Computed values

* otherwise H-terminated Si(110), reaction GeH3SiH3(g) → GeH3* + SiH3* (dissociative adsorption) at two bonded surface atoms (bare Si and bare Si), simulation box cross-sectional area: 1.25 nm2: transition-state theory on rev-vdW-DF2//r2SCAN+rVV10 (remark: r2SCAN+rVV10 missed its lab check on barriers; a lower path may exist) log10 of the rate constant of crossing the barrier in s⁻¹ (from the adsorbed state, 800 °C) 9.4, log10 of the rate constant of crossing the barrier in s⁻¹ (from the adsorbed state, 1000 °C) 9.9